DFT results

* SiH3N(CH3)2 on the Co/Si-terminated (100) surface of CoSi at an initial Cl coverage of 8.5 atoms nm⁻², lateral cell area: 1.17 nm²: RPBE//rev-vdW-DF2 (remark: the same calculation in rev-vdW-DF2 missed its lab check on clean surfaces; the surface itself rearranges) adsorption energy ΔE_ads (exothermic negative) 0.19 eV
* Cu(hfac)2 adsorbed on Al/Cu-terminated η2-CuAl(001) (axes b < c < a), hfac: hexafluoroacetylacetonate: optB88-vdW//rev-vdW-DF2 (remark: the same calculation in rev-vdW-DF2 missed its lab check) adsorption energy ΔE_ads (exothermic negative) -5.73 eV, formation energy relative to Cu(s), H2O(g), CH4(g), HF(g) and H2(g) 14.21 eV
* iPrOH adsorbed on fluorinated rutile SnO2(110), with 4.7 terminal F and 4.7 bridging F per nm², 0.78 intact molecules per nm²: ωB97M-V//r2SCAN+rVV10 (remark: not checked against measurements; depends on the slab's thickness) adsorbate binding energy Eb (more negative = stronger binding) -1.02 eV
* adsorbed SiF2 on the Mo–Si-terminated t-MoSi2(110) surface (t = tetragonal): RPBE//rev-vdW-DF2 (remark: the same calculation in rev-vdW-DF2 missed its lab check) adsorption energy ΔE_ads (exothermic negative) -1.68 eV, reaction energy to form it from the gases HF, SiH4 and H2 -2.56 eV
* SiBr2I2 on Si-terminated Mo5Si3(110): RPBE//rev-vdW-DF2 (remark: the same calculation in rev-vdW-DF2 missed its lab check) adsorption energy ΔE_ads (exothermic negative) -0.62 eV, formation energy with HBr(g), SiH4(g), HI(g) and H2(g) as reference species -3.09 eV
* SiH3(NMe2) adsorbed on bare Ge(111), with adatoms and rest atoms (2×2), 0.60 intact molecules per nm²: RPBE-D3//r2SCAN+rVV10 (remark: the same calculation in r2SCAN+rVV10 missed its lab check) adsorbate binding energy Eb (more negative = stronger binding) -0.41 eV
* SiH3CH3 adsorbed on Si-terminated CoSi2(111) precovered with 5.4 Co per nm², 1.12 nm² cell: r2SCAN+rVV10//rev-vdW-DF2 (remark: the same calculation in rev-vdW-DF2 missed its lab check on clean surfaces; may include the slab's own magnetism; an adsorbed state may be short-lived; it may split as it lands) adsorption energy ΔE_ads (exothermic negative) -1.73 eV
* SiMe4 adsorbed on hydroxylated bixbyite In2O3(111), with 3.4 bridging OH per nm², 0.56 intact molecules per nm²: HSE06-D3//r2SCAN+rVV10 (remark: not checked against measurements) adsorbate binding energy Eb (more negative = stronger binding) -0.69 eV
* HCHO adsorbate on Rh(111) precovered with acetylacetonate (acac) at an areal density of 1.9 nm⁻², 1.57 nm² cell, acac: acetylacetonate: r2SCAN+rVV10//rev-vdW-DF2 (remark: the same calculation in rev-vdW-DF2 missed its lab check on clean surfaces; the slab's lower magnetic state isn't used) adsorption energy ΔE_ads (exothermic negative) -1.36 eV
* N2 on CO-precovered Mo(110) (10.7 CO/nm²), lateral cell area: 1.12 nm²: optB88-vdW//rev-vdW-DF2 (remark: the same calculation in rev-vdW-DF2 missed its lab check on clean surfaces; the layer rearranges into a higher form than its reference, and a lower one may exist) adsorption energy ΔE_ads (exothermic negative) 0.09 eV, adsorption energy relative to that on the clean surface (positive = destabilized) 1.59 eV
* PH3 on hydroxylated m-ZrO2(-111) (2.3 terminal OH, 2.3 bridging OH, 2.3 H2O per nm²), 0.75 intact molecules per nm²: RPBE-D3//r2SCAN+rVV10 (remark: not checked against measurements) adsorbate binding energy Eb (more negative = stronger binding) -0.54 eV
* pyridine adsorbed on graphite(0001), 0.77 intact molecules per nm²: RPBE-D3//r2SCAN+rVV10 adsorbate binding energy Eb (more negative = stronger binding) -0.44 eV
* HfCp(NMe2)3 adsorbed on GaN(0001), with NH2 on three in four of the top Ga atoms and NH3 on the rest, 0.95 intact molecules per nm²: RPBE-D3//r2SCAN+rVV10 (remark: not checked against measurements; the slab has an unscreened polarization field) adsorbate binding energy Eb (more negative = stronger binding) -0.74 eV
* CH3CHO adsorbed on Ni(111): r2SCAN+rVV10//rev-vdW-DF2 (remark: the same calculation in rev-vdW-DF2 missed its lab check) adsorption energy ΔE_ads (exothermic negative) -1.16 eV, reaction energy to form it from the gases CH4, H2O and H2 1.71 eV
* iPrOH adsorbed on hydroxylated β-Ga2O3(010), with 5.8 terminal OH and 5.8 bridging OH per nm², 0.73 intact molecules per nm²: rev-vdW-DF2//r2SCAN+rVV10 (remark: not checked against measurements) adsorbate binding energy Eb (more negative = stronger binding) -0.95 eV
* HCOOH on bare TiN(111) (Ti termination), 1.08 intact molecules per nm²: vdW-DF2 (remark: the same calculation in r2SCAN+rVV10 missed its lab check; the program warned about an electronic state; may include a change of the slab's magnetic state; at best metastable, as a reacted form is lower in r2SCAN+rVV10) adsorbate binding energy Eb (more negative = stronger binding) -2.77 eV
* N2 on clean Pt(111), 0.94 intact molecules per nm²: RPBE (remark: the same calculation in r2SCAN+rVV10 missed its lab check) adsorbate binding energy Eb (more negative = stronger binding) 0.11 eV
* CH3 adsorbed on Al-terminated Al3Ti(110) precovered with 3.6 CH3CH(CH3)O per nm², 1.4 nm² cell: rev-vdW-DF2 (remark: this method missed its lab check on clean surfaces) adsorption energy ΔE_ads (exothermic negative) -1.92 eV, adsorption energy relative to that on the clean surface (positive = destabilized) 0.01 eV
* CF on low-cristobalite SiO2(101) with OSiMe3 and OH densities of 2.4 and 2.4 per nm², respectively, 0.61 intact molecules per nm²: HSE06-D3//r2SCAN+rVV10 (remark: not checked against measurements; distant slab atoms move, so it may depend on the cell's size; one of several forms of this termination; at best metastable, as a reacted form is lower in r2SCAN+rVV10) adsorbate binding energy Eb (more negative = stronger binding) -0.32 eV
* CH3OH adsorbed on Al-terminated D023-ZrAl3(110): RPBE//rev-vdW-DF2 (remark: the same calculation in rev-vdW-DF2 missed its lab check) adsorption energy ΔE_ads (exothermic negative) -0.34 eV, reaction energy to form it from the gases CH4, H2O and H2 0.95 eV
* Si3H8 adsorbed on Si-terminated C54-TiSi2(111) precovered with 13.2 F per nm², 1.36 nm² cell: rev-vdW-DF2 (remark: this method missed its lab check on clean surfaces; the surface itself rearranges; the layer rearranges into a lower form than its reference; it may split as it lands; the layer has a lower arrangement that the search missed; the search may have missed a lower arrangement of the layer; may include a further rebuilding of the surface; the layer is metastable) adsorption energy ΔE_ads (exothermic negative) -0.41 eV
* SiH(NMe2)3 adsorbed on bare GaAs(110), 0.74 intact molecules per nm²: ωB97M-V//r2SCAN+rVV10 (remark: the same calculation in r2SCAN+rVV10 missed its lab check) adsorbate binding energy Eb (more negative = stronger binding) -1.20 eV
* O3 on PF3-precovered Ir(111) (2.9 PF3/nm²), lateral cell area: 1.03 nm²: optB88-vdW//rev-vdW-DF2 (remark: the same calculation in rev-vdW-DF2 missed its lab check on clean surfaces; a stray imaginary mode, so a lower structure may lie near; an adsorbed state may be short-lived; it may split as it lands) adsorption energy ΔE_ads (exothermic negative) -2.78 eV, adsorption energy relative to that on the clean surface (positive = destabilized) -0.05 eV
* W(CH3)6 adsorbed on Si-terminated tetragonal WSi2(112) precovered with 18.5 W per nm², 1.24 nm² cell: optB88-vdW//rev-vdW-DF2 (remark: the same calculation in rev-vdW-DF2 missed its lab check on clean surfaces; an adsorbed state may be short-lived; it may split as it lands; the layer is metastable) adsorption energy ΔE_ads (exothermic negative) -4.08 eV
* NbCl5 on 1 ML H-capped Si(111) (one H atop each top Si), 0.87 intact molecules per nm²: HSE06-D3//r2SCAN+rVV10 (remark: not checked against measurements) adsorbate binding energy Eb (more negative = stronger binding) -0.63 eV
* RuCp2 adsorbed on Ru(10-15) precovered with 11.8 H per nm², lateral cell area: 1.69 nm²: rev-vdW-DF2 (remark: this method missed its lab check on clean surfaces; an adsorbate's ring lies on the surface, and has nearly left its metal) adsorption energy ΔE_ads (exothermic negative) -2.27 eV
* atomic chlorine on the Si-terminated (011) surface of PtSi (lattice axes b < a < c), precovered with 3.8 CH2CHCH2 per nm², lateral cell area: 1.58 nm²: rev-vdW-DF2 (remark: this method missed its lab check on clean surfaces) adsorption energy ΔE_ads (exothermic negative) -3.59 eV, adsorption energy relative to that on the clean surface (positive = destabilized) 0.23 eV
* Ta(NtBu)(NEt2)3 adsorbed on chlorinated monoclinic HfO2(-111), with 2.3 terminal Cl and 6.9 bridging Cl per nm², 0.57 intact molecules per nm²: RPBE-D3//r2SCAN+rVV10 (remark: not checked against measurements) adsorbate binding energy Eb (more negative = stronger binding) -0.97 eV
* O3/m-WO3(001) (clean surface), 0.92 intact molecules per nm²: HSE06-D3//r2SCAN+rVV10 adsorbate binding energy Eb (more negative = stronger binding) -0.42 eV
* SiH2Cl2 adsorbed on bare tetragonal SrTiO3(001), SrO-ended, coverage 0.83 per nm², intact: rev-vdW-DF2//r2SCAN+rVV10 (remark: not checked against measurements; the real surface's reconstruction is left out; a bond of the surface opens) adsorbate binding energy Eb (more negative = stronger binding) -2.77 eV
* trisilylamine adsorbed on fluorinated anatase TiO2(101), with 5.2 terminal F and 5.2 bridging F per nm², 0.86 intact molecules per nm²: rev-vdW-DF2//r2SCAN+rVV10 (remark: not checked against measurements; the gap nearly closes, so it's sensitive to the cell and method; at best metastable, as a reacted form is lower in r2SCAN+rVV10) adsorbate binding energy Eb (more negative = stronger binding) -0.34 eV
* SiH3Cl adsorbed on Si-terminated MnP-type RhSi(011) (axes b < a < c) precovered with 8.8 Cl per nm², 1.58 nm² cell: optB88-vdW//rev-vdW-DF2 (remark: the same calculation in rev-vdW-DF2 missed its lab check on clean surfaces) adsorption energy ΔE_ads (exothermic negative) -0.37 eV